HSE run on CaLaCuTe3 (space group Cmcm), neutral Cu interstitial, 36-atom cell finished: calculated widest gap near the Fermi level = 1.193 eV, calculated gap between filled and empty levels = 0.000 eV
MACE-MPA-0 (machine-learned potential) run on Ba2SrAg (space group Pnma) finished: lowest optical phonon at the zone centre (negative if imaginary) = 20.27 cm⁻¹
r²SCAN+rVV10 run on Zr4SnPN2 (space group P-6m2), (11-20) surface, 8.3 Å film finished: density of states within about 0.2 eV of the Fermi level = 0.497 states/eV per atom
r²SCAN+D3(BJ) run on Na2ScO6I (11-20) surface (space group R-3), 5.5 Å slab finished: ionization energy = 5.81 eV
WC run on HfGe, film, in (001) orientation,, thickness ≈ 10 Å finished: work function = 3.67 eV
GGA-PBEsol run on ScTa2Ru (space group Immm) finished: volume = 17.0 Å³/atom
GGA-PBEsol run on NbCuAl2 (space group P4/mmm), neutral Vac_Al defect, 32-atom supercell, referenced to the pure elements finished: defect formation energy = 2.70 eV
rVV10 run on rock-salt CaO (space group Fm-3m), Sc substituting for Ca, 1 in 16 (remark: doubtful: the moment doesn't fit the electron count, so bands are partly filled on this k-mesh) finished: net spin moment of the cell = 0.777 μB, largest spin moment on one atom = 0.159 μB
r²SCAN+D3(BJ) run on In2SeS (space group P63mc), 2D form, 2 monolayers finished: mean electron mass = 0.21 m_e
PBEsol+DMFT run on Ni5O8 (space group R-3m), F_O defect (3-fold site), on 1 of 16 sublattice sites finished: largest lasting moment of a d shell in the paramagnet = 1.746 μB, largest instantaneous moment of a d shell = 1.839 μB
PET-MAD-S 1.6 (machine-learned potential) run on Pd2AuAgSn4 (space group P2/m), neutral Au_Ag defect, 32-atom supercell, referenced to the pure elements finished: defect formation energy = -0.42 eV
GGA-PBEsol run on RaWF6 (space group R-3m) (remark: doubtful: it relaxed to a cell whose proportions differ from the given one's by over 8%) finished: elastic constant C33 = 87.10 GPa, elastic constant C44 = 12.39 GPa, Poisson's ratio (Hill average) = 0.358, longitudinal speed of sound in a polycrystal = 3.237 km/s, transverse speed of sound in a polycrystal = 1.524 km/s, elastic Debye temperature = 204.4 K